Calculated properties

Within HSE06 ΔSCF on r²SCAN+rVV10 geometries, an Al atom (in CH3AlCl; bonded to C and Cl, and to 2 Si of the surface) of reacted AlMe2Cl (split into CH3AlCl (on Si) and CH3 (on Si)) on p(2×2) asymmetric-dimer reconstruction of clean Si(100) (surface coverage 0.85 nm⁻²) (remark: not checked against measurements; other products may be lower) is found to have a core-level Al 2p3/2 binding-energy shift (relative to Al bonded to 2 C and Cl in gaseous AlMe2Cl) of -2.61 eV.

Within r²SCAN ΔSCF on r²SCAN+rVV10 geometries, an O atom (in Cl3H2HfO3Si; bonded to Si and Hf) of the adsorbed product of the step Hf-O-H* + SiCl4 → Hf-O-SiCl3* + HCl (earlier: HfCl4 binds at O-H and loses Cl as HCl, then H2O replaces the grafted group's Cl with OH, releasing HCl (three times)) on α-cristobalite SiO2(101) with 4.9 single silanols per nm² (coverage 0.61 per nm²) (remark: its lab check passed, but had no case like this; the product may have lower forms) is found to have a core-level O 1s binding energy (from the vacuum level of the adsorbate-free surface, calibrated to one measured line) of 537.33 eV, a core-level O 1s binding-energy shift (relative to the substrate's own line) of -0.65 eV, an initial-state part of the O 1s shift (relative to the substrate's own line) of -0.18 eV and a final-state (screening) part of the O 1s shift (relative to the substrate's own line) of -0.47 eV.